Formula, System, Theory, Computed direct band gap [eV]
Sb2SeTe2, atomically thin sheet, PBE0@PBE, 1.770